DFT results

According to r²SCAN, Cs2KMoBrF5 in I4mm (remark: without LO-TO splitting) has a highest zone-center phonon frequency of 478 cm-1. At the GGA-PBEsol level, Mo1 O6 Ta3 in R3, no. 146 (in the unit cell of V3MoO6) (remark: without LO-TO splitting) shows a highest zone-center phonon frequency of 830 cm-1. At the r²SCAN level, Cr1 N1 Zr2 in R-3m, no. 166 (remark: without LO-TO splitting) shows a highest zone-center phonon frequency of 490 cm-1. At the r²SCAN level, ordered FeAl1.5Ga0.5 in C2, no. 5 (biaxial ε_∥ = +1%, (001) plane) (remark: without LO-TO splitting) shows a highest zone-center phonon frequency of 489 cm-1. At the r²SCAN level, ordered Mg0.2Hg0.8O in I4/m, no. 87 (in the unit cell of MgCd4O5) (remark: without LO-TO splitting) shows a highest zone-center phonon frequency of 454 cm-1. According to HSE, Ba4 Ge3 O10 in I4/mmm, no. 139 (under uniaxial strain of +1.5% in the [110] direction) (remark: without LO-TO splitting) has a highest zone-center phonon frequency of 637 cm-1. At the SevenNet-l3i5 (machine-learned potential) level, B2 N1 Rh2 Sr1 in I4/mmm, no. 139 (at 5 GPa) (remark: without LO-TO splitting) shows a highest zone-center phonon frequency of 1122 cm-1. At the PET-OMat-S (machine-learned potential) level, CsCl-type MnPd (remark: not the ground state; without LO-TO splitting) shows a highest zone-center phonon frequency of 194 cm-1.